Simulation summary

| formula | case | functional | remark | slab energy in excess of the bulk crystal divided by the total area of both surfaces [J/m2] | excess energy over the monoclinic bulk crystal (space group P21/c) [meV per cation] |
|---|---|---|---|---|---|
| Pbcn ZrO2 (001) slab in vacuum (6 cation layers) | indexing cell: 5.0 × 5.6 × 5.2 Å, adsorbates: none | one-shot HSE06 on r2SCAN+rVV10 orbitals and geometries | not checked against measurements; the Pbcn crystal isn't quite a minimum; the film left that phase as it relaxed, and what it became depends on the search | 1.520 | 555.1 |